Computed values

Calculations on the reaction P-O + HF → P-F + H-O of one molecule with one P-O bond in amorphous phosphosilicate with a 1:8 phosphorus-to-silicon atom ratio (represented by Si32P4O74) (P–O scission at a site chosen as representative, 1.56 Å bond, target P bound to 4 O, leaving-group O shared by 1 P and 1 Si with a bridging angle of 143°) with r2SCAN+rVV10 (remark: this method missed its lab check on reaction energies; the glass is a bond-switching model) yield a Gibbs energy of reaction Δ_rG (25 °C, all partial pressures 1 bar) of 0.30 eV, a Gibbs energy of reaction Δ_rG (400 °C, all partial pressures 1 bar) of 0.88 eV and a Gibbs energy of reaction Δ_rG (900 °C, all partial pressures 1 bar) of 1.62 eV. Calculations on the reaction Si-H + HCl → Si-Cl + H2 of one molecule with one Si-H bond in amorphous hydrogenated silicon carbonitride (a-SiCN:H) containing 39 at.% hydrogen (Si36N22C28H54 model) (single representative site, d(Si–H) = 1.49 Å, attacked Si coordination: 2 H + 2 C, leaving H coordination: 1 Si) with r2SCAN+rVV10 (remark: this method missed its lab check on reaction energies; the glass is a bond-switching model) yield a G(products) − G(reactants) at 25 °C with the by-product in the gas phase and each gas at 1 bar of -0.92 eV, a G(products) − G(reactants) at 400 °C with the by-product in the gas phase and each gas at 1 bar of -0.82 eV and a G(products) − G(reactants) at 900 °C with the by-product in the gas phase and each gas at 1 bar of -0.72 eV. With r2SCAN+rVV10, we obtain for the reaction Si-H + NH3 → Si-NH2 + H2 of one molecule with one Si-H bond in a-SiN:H with 20 at.% H (Si44N62H26 model) (single site chosen for low TS energy, bond length: 1.48 Å, attacked Si coordination: H 1.48 Å, N 1.72 Å, N 1.73 Å, N 1.75 Å, leaving H coordination: 1 Si) (remark: this method missed its lab check on reaction energies; the glass is a bond-switching model) a G(products) − G(reactants) at 25 °C with the by-product in the gas phase and each gas at 1 bar of -0.80 eV, a G(products) − G(reactants) at 400 °C with the by-product in the gas phase and each gas at 1 bar of -0.69 eV and a G(products) − G(reactants) at 900 °C with the by-product in the gas phase and each gas at 1 bar of -0.60 eV. Calculations on the reaction Si-O + H2O → Si-OH + H-O of one molecule with one Si-O bond in porous organosilicate glass (SiCOH) with a CH3:Si ratio of 2:3 (Si27C18O45H54 model) (scission of a representative 1.63 Å bond, with 3 O and 1 C around the attacked silicon and 2 Si subtending 133° at the leaving oxygen) with r2SCAN+rVV10 (remark: this method missed its lab check on reaction energies; the glass is a bond-switching model) yield a Gibbs energy of reaction Δ_rG (25 °C, all partial pressures 1 bar) of 0.52 eV, a Gibbs energy of reaction Δ_rG (400 °C, all partial pressures 1 bar) of 1.14 eV and a Gibbs energy of reaction Δ_rG (900 °C, all partial pressures 1 bar) of 1.91 eV.